- intermetallic AuCu5Sn6 (space group P-3m1), uniaxial strain ε = +1.5% along [0001]: r2SCAN strain averaged over the two transverse directions -0.366 %
- cadmium zinc telluride CdZnTe2 (space group P3m1), uniaxial strain ε = -0.75% along [11-20]: PBEsol strain averaged over the two transverse directions 0.227 %
- NbNO (space group I4_1md), uniaxial strain ε = +2% along [110]: PBE strain averaged over the two transverse directions -0.836 %
- tin lead sulfide SnPb2S3 (space group I4/mmm), uniaxial strain ε = -0.75% along [001]: PBE strain averaged over the two transverse directions 0.083 %
- aluminum indium gallium arsenide AlInGa2As4 (space group P-4m2), uniaxial strain ε = -0.75% along [110]: PBEsol strain averaged over the two transverse directions 0.253 %
- TaWSSe3 (space group P3m1), uniaxial strain ε = -3% along [11-20]: PBE+D3(BJ) strain averaged over the two transverse directions 0.525 %
- Mn2SSe (space group P-6m2), +1% uniaxial strain along [1-100]: PBEsol strain averaged over the two transverse directions -0.074 %
- BP (space group P6_3/mmc), uniaxial strain ε = -1% along [1-100]: rev-vdW-DF2 strain averaged over the two transverse directions 0.112 %
- intermetallic AgAl (space group R-3m), uniaxial strain ε = +1.6% along [0001]: PBE strain averaged over the two transverse directions -0.475 %
- potassium tin sulfide KSnS2 (space group R-3m), uniaxial strain ε = +3% along [0001]: PBEsol strain averaged over the two transverse directions -0.947 %
- gallium aluminum nitride GaAlN2 (space group R3m), uniaxial strain ε = +0.75% along [11-20]: PBEsol strain averaged over the two transverse directions -0.189 %
- thallium barium copper oxide Tl2Ba2CuO6 (space group I4/mmm), uniaxial strain ε = -1.5% along [001]: PBEsol (remark: doubtful) strain averaged over the two transverse directions 0.542 %
- intermetallic TaNb3Co8 (space group R3m), uniaxial strain ε = -0.8% along [0001]: PBE strain averaged over the two transverse directions 0.207 %
- calcium zinc oxide Ca4ZnO5 (space group I4/mmm), uniaxial strain ε = +0.8% along [001]: PBE strain averaged over the two transverse directions -0.200 %
- hafnium tin sulfide HfSn3S8 (space group R-3m), uniaxial strain ε = -1% along [1-100]: PBE strain averaged over the two transverse directions 0.234 %
- Zn2SeTe (space group P-4m2), uniaxial strain ε = -1% along [110]: PBE strain averaged over the two transverse directions 0.358 %
- potassium platinum nickel hydride K4PtNiH4 (space group P4/mmm), uniaxial strain ε = -2% along [110]: PBEsol strain averaged over the two transverse directions 0.339 %
- Sc2Ge2Te5 (space group P-3m1), uniaxial strain ε = -0.5% along [11-20]: rev-vdW-DF2 strain averaged over the two transverse directions 0.115 %
- zirconium nitride ZrN (space group P6_3/mmc), uniaxial strain ε = +0.5% along [0001]: r2SCAN strain averaged over the two transverse directions -0.089 %
- Ge3SiC (space group R3m), uniaxial strain ε = -2% along [0001]: PBEsol strain averaged over the two transverse directions 0.423 %
- indium gallium aluminum oxide In2GaAlO6 (space group P-6m2), uniaxial strain ε = +0.8% along [0001]: PBE strain averaged over the two transverse directions -0.237 %
- niobium zirconium oxide NbZrO4 (space group P4/mmm), uniaxial strain ε = +2.4% along [110]: PBEsol strain averaged over the two transverse directions -0.568 %
- B6O (space group R-3m), -3% uniaxial strain along [0001]: r2SCAN strain averaged over the two transverse directions 0.219 %
- NiAs-type CrTe (space group P6_3/mmc), uniaxial strain ε = -1% along [11-20]: r2SCAN strain averaged over the two transverse directions 0.415 %
- copper indium gallium oxide Cu2InGaO4 (space group P-3m1), uniaxial strain ε = +1% along [0001]: PBEsol strain averaged over the two transverse directions -0.390 %
- bismuth antimonide Bi5Sb3 (space group R3m), uniaxial strain ε = +1.6% along [11-20]: r2SCAN strain averaged over the two transverse directions -0.618 %
- intermetallic CoAgNi (space group P3m1), uniaxial strain ε = -2.25% along [0001]: PBEsol (remark: doubtful) strain averaged over the two transverse directions 0.563 %
- sodium zinc germanide NaZn2Ge2 (space group I4/mmm), uniaxial strain ε = -2% along [001]: PBEsol strain averaged over the two transverse directions 0.571 %
- hafnium tungsten carbide HfWC2 (space group R-3m), uniaxial strain ε = -1% along [1-100]: PBE strain averaged over the two transverse directions 0.242 %
- tantalum tungsten carbide Ta3WC4 (space group R-3m), uniaxial strain ε = +2% along [0001]: PBEsol strain averaged over the two transverse directions -0.567 %
- Si2GeSn (space group R3m), uniaxial strain ε = -0.5% along [11-20]: PBE strain averaged over the two transverse directions 0.110 %
- LaCu2Si2 (space group I4/mmm), +3% uniaxial strain along [110]: r2SCAN strain averaged over the two transverse directions -0.829 %